DFT results

Cd$_4$Hg$_2$S$_3$Se$_3$ in P1, #1, neutral V$_{\mathrm{Se}}$ (next to 3 Cd and 1 Hg), vs. pure elements, 24 atoms/cell by MACE-MPA-0+D3(BJ) (machine-learned potential) → defect formation enthalpy ΔH$_f$ 2.0 eV
Mg$_3$Zn$_3$S$_5$Se in P3m1, #156, neutral Zn$_{\mathrm{Mg}}$ (site 3 of 3), vs. pure elements, 36 atoms/cell by GGA-PBE → defect formation enthalpy ΔH$_f$ 1.3 eV
Ti3Sb in Pm-3n, neutral H interstitial, 32-atom cell, Ti-rich by GGA-PBEsol → defect formation enthalpy ΔH$_f$ -0.7 eV
tin(II) tungstate in I4$_1$md, #109, neutral V$_{\mathrm{W}}$, vs. pure elements, 24 atoms/cell by r²SCAN → defect formation enthalpy ΔH$_f$ 0.7 eV
WC-type niobium(III) nitride, neutral N$_{\mathrm{i}}$, (0001) biaxial strain ε = -0.5%, 36-atom cell, Nb-rich limit by SevenNet-l3i5 (machine-learned potential) → defect formation enthalpy ΔH$_f$ 5.3 eV
GaAl$_4$Sb$_5$ (gallium aluminum antimonide) in Imm2, #44, neutral Ga$_{\mathrm{Al}}$ (site 1 of 2), vs. pure elements, 30 atoms/cell by r²SCAN → defect formation enthalpy ΔH$_f$ 0.1 eV
CsRbO$_6$Cl$_2$ in R3m, #160, neutral V$_{\mathrm{Cl}}$ (site 2 of 2), vs. pure elements, 30 atoms/cell by MACE-MPA-0 (machine-learned potential) → defect formation enthalpy ΔH$_f$ 1.5 eV
CdZn$_5$S$_6$ (cadmium zinc sulfide) in P3m1, #156, neutral V$_{\mathrm{S}}$ (site 5 of 6), vs. pure elements, 36 atoms/cell by GGA-PBEsol → defect formation enthalpy ΔH$_f$ 3.7 eV